Simulation summary

Si: silicon with 1 Cu and 1 Li added, in charge state +1, structure 76a596 | PBEsol | energy relative to the initial configuration -1.00 eV